Simulation summary

1. tetragonal Sr-Au-Al-Sn compound Sr$_2$Au$_4$AlSn$_3$ [#115], substitutional Ba on the Sr site, 1 in 6: GGA-PBEsol a-axis length 4.586 Å, c 11.26 Å, ⟨d$_{NN}$⟩ (dopant site, 16-fold coordination) 3.590 Å, volume change per atom 0.837 %